We ran PBEsol on InCu$_{2}$LaO$_{4}$ in P$\bar{3}$m1 (ε$_{biax}$ = +1.5% in the (0001) plane) and found that its E$_{strain}$ is 3.255 meV atom⁻¹ and its mean in-plane normal stress in the tension-positive convention is 2.165 GPa.
We ran SevenNet-l3i5 (machine-learned potential) on HgMgS$_{2}$ in Pmn2$_{1}$ (remark: without LO-TO splitting) and found that its top zone-centre optical mode is 316 cm⁻¹.
We ran HSE06 on Au2ZnSiS4 in Pmn21 and found that its theoretical minimum direct energy gap is 2.557 eV.
When hafnium zirconate in Cmmm is calculated with GLLB-SC, the theoretical electronic band gap is 6.66 eV.